Computed values

| Crystal | System | Method | Remark | Hf 4f7/2 binding energy shift relative to the substrate peak [eV] | Final-state term of ΔE$_B$(Hf 4f7/2) relative to the substrate peak [eV] |
|---|---|---|---|---|---|
| hydroxyl-covered monoclinic HfO$_2$(-111) with OH densities of 2.3 nm⁻² (terminal) and 2.3 nm⁻² (bridging) | surface Hf atom (bonded to 6 O and H; 1.7 Å below the adsorbate-free surface's top heavy atom) beside reacted Ta(NMe2)5 (turned into C10H31N5Ta (with H from the slab, on Hf and O)), adsorbate coverage of 0.76 per nm² | r2SCAN ΔSCF on r2SCAN+rVV10 geometries | its lab check passed, but had no case like this; other products may be lower; less sure, as electrons probably drifted into a level that the hole pulls down; less sure for a transition metal in a compound | 0.17 | -0.05 |